First-principles data

Ta2NbC3 (No. 189), pressurized to 10 GPa
functional: DFT (PBEsol)
calculated E_g: 0.00 eV